## the Si vacancy on Si-terminated C11b WSi2(112), top atoms shifted to the lowest form found in the cut's own cell
r²SCAN + transition-state theory with r²SCAN vibrations results
remark: this method missed its lab check on pure metals' adatoms; may depend on the cell's size; this form of the face wouldn't be stable in equilibrium; may not be converged with the cell's size
base-10 logarithm of the surface mass-transport coefficient δD in cm³ s⁻¹ in the [11-1] direction at 100 °C, stoichiometric material: -35.9
base-10 logarithm of the surface mass-transport coefficient δD in cm³ s⁻¹ in the [11-1] direction at 300 °C, stoichiometric material: -26.6
base-10 logarithm of the surface mass-transport coefficient δD in cm³ s⁻¹ in the [11-1] direction at 400 °C, stoichiometric material: -24.1

## molybdenum adatom on the silicon-terminated (101) face of MoSi2 in the C11b structure, without reconstruction, thermodynamically most stable termination
RPBE + transition-state theory with r²SCAN vibrations results
remark: the same calculation in r2SCAN missed its lab check on pure metals' adatoms; this ideal face wouldn't be stable in equilibrium; may not be converged with the cell's size
base-10 logarithm of the surface mass-transport coefficient δD in cm³ s⁻¹ in the [010] direction at 100 °C, stoichiometric material: -47.0
base-10 logarithm of the surface mass-transport coefficient δD in cm³ s⁻¹ in the [010] direction at 300 °C, stoichiometric material: -33.7
base-10 logarithm of the surface mass-transport coefficient δD in cm³ s⁻¹ in the [010] direction at 400 °C, stoichiometric material: -30.0